With DFT (PBE), we obtain for SiGeN2O in No. 9 (-2% uniaxial strain along [100]) a me* of 0.43 m_e.
With DFT (PBEsol), we obtain for cubic K2SnBr6 in Fm-3m (-0.8% biaxial strain in the (001) plane) a me* of 0.28 m_e.
With r2SCAN meta-GGA, we obtain for ordered Mg0.2Zn0.8O in No. 44 (-1.2% uniaxial strain along [010]) a me* of 0.23 m_e.
With DFT (PBEsol), we obtain for Cd2SSe in P3m1 (+1.5% uniaxial strain along [11-20]) a me* of 0.08 m_e.
With r2SCAN meta-GGA, we obtain for TiSiO4 in No. 65 a me* of 0.92 m_e.
Calculations on ZrGeO4 in No. 119 with SCAN yield a me* of 0.59 m_e.
With DFT (PBE), we obtain for BePbSSe in No. 160 (remark: doubtful: it relaxed to a cell whose proportions differ from the given one's by over 8%) a me* of 0.61 m_e.
With revPBE+D3, we obtain for NaRb3H4 in C2 a me* of 0.53 m_e.